- tetragonal Co8Sn (I4/mmm): r²SCAN highest magnetic moment on any atom 1.90 Bohr magnetons, Js 1.55 T, absolute value of the spin polarization at EF 50 %, energy change from FM to the most stable non-FM ordering 149 meV per magnetic atom
- Ni2In3SnO8 (C2/m): r²SCAN highest magnetic moment on any atom 1.60 Bohr magnetons, Js 0.24 T, absolute value of the spin polarization at EF 65 %, energy change from FM to the most stable non-FM ordering 11 meV per magnetic atom
- orthorhombic GdMgRuB6 (Pmma): r²SCAN (remark: the magnetic order is undecided) highest magnetic moment on any atom 6.95 Bohr magnetons, Js 0.90 T, absolute value of the spin polarization at EF 5 %, energy change from FM to the most stable non-FM ordering 2 meV per magnetic atom
- monoclinic La2FeRhO6 (P21/c): r2SCAN+U highest magnetic moment on any atom 3.92 Bohr magnetons, Js 0.00 T, energy change from FM to the most stable non-FM ordering -13 meV per magnetic atom
- cubic VGa3Sb4 (P-43m): r2SCAN+rVV10 highest magnetic moment on any atom 2.07 Bohr magnetons, Js 0.00 T, energy change from FM to the most stable non-FM ordering -28 meV per magnetic atom
- orthorhombic Cs8RbAuO (Cmcm): r²SCAN (remark: the magnetic order is undecided) highest magnetic moment on any atom 0.04 Bohr magnetons, Js 0.01 T, absolute value of the spin polarization at EF 6 %
- monoclinic CuTi2O5 (C2/c): r2SCAN+U highest magnetic moment on any atom 0.71 Bohr magnetons, Js 0.00 T, energy change from FM to the most stable non-FM ordering -13 meV per magnetic atom
- hexagonal chromium arsenide (CrAs) (P63/mmc): r²SCAN highest magnetic moment on any atom 2.84 Bohr magnetons, Js 0.00 T, absolute value of the spin polarization at EF 0.00 %, energy change from FM to the most stable non-FM ordering -26.2 meV per magnetic atom [expt.: CrAs (MnP type): ordered moment = 1.7 μB (for Cr, double-helix order); CrAs (zincblende, F-43m): saturation magnetisation = 0.704 T]